DFT results

roquesite (CuInS2), (110) face, 7.8 Å film by HSE06 => calculated Eg 1.75 eV; vs expt.: bulk CuInS2 (tetragonal, I-42d): band gap 1.5 eV (direct)
ScGe2SbTe5 (P3m1), neutral Te-on-Ge antisite (site 1 of 2), 36-atom cell by rev-vdW-DF2 => average outward movement of the atoms coordinating the defect site 0.138 Å, displacement d_max of the most displaced host atom 0.171 Å
CoNiSi4 (R-3m), Ge substituting for Si (4-fold site), 25% Ge by r2SCAN => electronic DOS in a window of about ±0.4 eV centered on the Fermi energy 0.194 states/eV per atom
C2WZr(11-20) slab (P-6m2, #187), 6.2 Å film by PBEsol => mean nearest-neighbour distance 2.088 Å, height difference between the highest and lowest nuclei in the film 4.837 Å, minimum atomic pair distance r_min 2.009 Å
ordered Ta0.5Nb0.5P (Imm2, #44) by r²SCAN+SOC => electronic DOS in a window of about ±0.4 eV centered on the Fermi energy 0.228 states/eV per atom
ClHNa2(11-20) slab (R-3m, #166), 5.6 Å film by HSE06@PBE => calculated Eg 4.01 eV
Cd3S3Se2Zn2(11-20) slab (R3m, #160), 4.0 Å film by PBEsol => surface energy per unit area 0.31 J/m²
GaAlN2 (P3m1), neutral Ga interstitial, 36-atom cell, from the pure elements by PET-OMat-S (machine-learned potential) => E_f 8.04 eV